Calculations on a (11-20)-oriented surface of wurtzite aluminum phosphide (slab thickness = 7.8 Å) with rSCAN yield a CBM depth below vacuum of 3.95 eV.

Calculations on a (100)-oriented surface of PdNiGeSi in Pmn2₁, orthorhombic (slab thickness = 6.8 Å) with AM05 yield a WF of 4.37 eV.

Calculations on P substituting for S (site 2 of 3) in a sheet of ordered MoS₁.₅Se₀.₅ (8.33% P doping) with PBEsol (remark: doubtful: the moment doesn't fit the electron count, so bands are partly filled on this k-mesh) yield a cell spin magnetic moment of 0.595 μB and a largest atomic spin magnetic moment of 0.071 μB.

Calculations on F substituting for O (next to 2 Zr) in Ba₂ZrTiO₆ in P4mm, tetragonal (1 out of 24) with PBE yield a unit-cell parameter a of 5.813 Å, a c of 4.244 Å, a mean dopant–neighbour distance over the 2 closest atoms of 2.219 Å and a ΔV_atom/V_atom of 0.386 %.

With PBEsol, we obtain for a (110)-oriented surface of SiO₂ (silica) in C222₁, orthorhombic (slab thickness = 13.0 Å) a specific surface energy of 1.84 J/m2. Measurements on SiO2 (amorphous) find a mean surface energy of 0.27 J/m² (surface enthalpy).

With r²SCAN, we obtain for a (001)-oriented surface of cubic CsO₄Cl (slab thickness = 4.0 Å) an average distance from each atom to its closest neighbor of 1.759 Å, a separation of the film's two opposite outermost atomic planes of 1.655 Å and a shortest nearest-neighbor distance of 1.449 Å.

Calculations on K2NbBiO6 in Fm-3m with HSE06@PBE yield a computed highest occupied to lowest unoccupied eigenvalue gap of 1.779 eV.

Calculations on a (010)-oriented surface of ordered Al₀.₅Ga₀.₅As in Cm, monoclinic (slab thickness = 7.9 Å) with r²SCAN yield an ionization energy of 5.63 eV.

Calculations on the (100) surface of PtGe2 in Pnnm (5.8 Å film) with PBE yield an average distance from each atom to its closest neighbor of 2.456 Å, a separation of the film's two opposite outermost atomic planes of 4.850 Å and a shortest nearest-neighbor distance of 2.453 Å.

With HSE06@PBE, we obtain for the (010) surface of SnGeN2 in Ima2 (7.8 Å film) a CBM depth below vacuum of 3.11 eV.

Calculations on a (001)-oriented surface of Sr₂CuO₄ in I4/mmm, tetragonal (slab thickness = 6.0 Å) with PBE+D3(BJ) yield a WF of 3.82 eV.

With PBE, we obtain for a (0001)-oriented surface of beta-silicon nitride in P6₃/m, hexagonal (slab thickness = 7.3 Å) a CBM depth below vacuum of 3.91 eV. Measurements on Si3N4 (amorphous) find an electron affinity of 2.1 eV.